transition-state theory on HSE06-D3(BJ)//r2SCAN+rVV10 with a ωB97M-V cluster correction gives the reaction O-AlMe2* + MeNH2 → O-AlMe(NHMe)* + CH4 (co-reactant's ligand exchange; following O-H* + AlMe3 → O-AlMe2* + CH4; the grafted Al is bonded to one O and one OH of the surface) on α-cristobalite SiO2(101) with 4.9 single silanols per nm² (1.63 nm² cell) (remark: r2SCAN+rVV10 missed its lab check on barriers) a log_10 k(100 °C) for barrier crossing by the adsorbed reactant (k in s⁻¹) of -1.4, a log_10 k(200 °C) for barrier crossing by the adsorbed reactant (k in s⁻¹) of 1.4, a log_10 k(300 °C) for barrier crossing by the adsorbed reactant (k in s⁻¹) of 3.2 and a log_10 k(400 °C) for barrier crossing by the adsorbed reactant (k in s⁻¹) of 4.5.
RPBE//r2SCAN+rVV10 predicts that the removal of one surface atom as SiCl4(g) on Si(111) slab with Cl surface coverage of 11.7 atoms per square nanometre, built from the bare (2×2) surface with adatoms and rest atoms (1.53 nm^2 surface supercell) (remark: not checked against measurements; a rebuilt layer, which a real surface needn't reach; an upper bound) has a lowest removal energy found among the sites, with any ligands supplied by the surface of -0.79 eV.
PBEsol ΔSCF on r2SCAN+rVV10 geometries gives a C atom (in C8H24N4Ta; bonded to 3 H and N; one of 8 alike) of the adsorbed product of the step O-H* + Ta(NMe2)5 → O-Ta(NMe2)4* + HNMe2 on amorphous HfO2 with 6.7 OH per nm² (coverage 0.84 per nm²) (remark: not checked against measurements; one small patch, and a learned potential made the glass; the product may have lower forms) a shift of the C 1s binding energy relative to C bonded to 3 H and N in gaseous Ta(NMe2)5 of -0.29 eV.
r2SCAN on r2SCAN+rVV10 geometries predicts that a C atom (bonded to 3 H and C) of intact adsorbed EtSH on bare β-Si3N4(10-10) (coverage 0.76 per nm²) has an initial-state Bader charge of C (no core hole) of 0.09 e, a q_Bader(C) with the core hole (hole charge included) of -1.11 e and a core-hole-induced increase in the adsorbate's Bader electron count (overestimates CT) of 0.11.
ωB97M-V/C-PCM//B3LYP-D4 predicts that the aqueous cleavage of the Ge-Ge bond of GeH-Ge at a corner of a ten-atom cage cut from germanium and capped with H, as on a (111) face (a cluster model of germanium) by F⁻ (reactants plus 3 explicit H2O, etchant conc. 1 M, direct non-adduct route) (remark: this method missed its lab check; the change with temperature is unreliable; ωB97M-V's barriers for Ge and SiGe are far above those from measured etch rates) has a base-10 logarithm of the per-bond Eyring rate in s⁻¹ at 80 °C and an etchant concentration of 1 mol L⁻¹ of -10.8.
harmonic transition-state theory on r2SCAN+rVV10//rev-vdW-DF2 predicts that the reaction C6H6* → cyclo[CCHCHCHCHCH]* + H* on Si-terminated Mo5Si3(110) (remark: the same calculation in rev-vdW-DF2 missed its lab check on barriers) has a base-10 logarithm of the forward reaction rate constant in s⁻¹ at 200 °C of 6.9, a base-10 logarithm of the forward reaction rate constant in s⁻¹ at 300 °C of 8.2, a base-10 logarithm of the forward reaction rate constant in s⁻¹ at 400 °C of 9.2, a lg(k_rev/s⁻¹) at 300 °C, site-normalised, unit coverages of 3.8 and a log10 of the reaction probability per gas-surface collision at 300 °C of -3.8.
ωB97X-D3(BJ) predicts that the reactant complex of the gas-phase ligand exchange Mo(CH2CHCH2)Cp(CO)2 + Al(C2H5)3 → Mo(C2H5)Cp(CO)2 + Al(CH2CHCH2)(C2H5)2 (singlet) has an entropy relative to the separated reactants at 298 K and 1 bar of -183.0 J/(mol K) and a net charge of the first reactant fragment from Hirshfeld population analysis of 0.18 e.
PBEsol on rescaled r2SCAN geometries predicts that the V_Si–S complex in MoSi2 (I4/mmm, no. 139) (S coordination: 5 Mo + 9 Si) (remark: not checked against measurements) has a vacancy trapping energy of interstitial sulfur neglecting zero-point energy (positive when trapping is favorable) of 7.26 eV and an Eb(S–vacancy) for interstitial S (positive = bound, incl. r²SCAN ZPE) of 7.28 eV.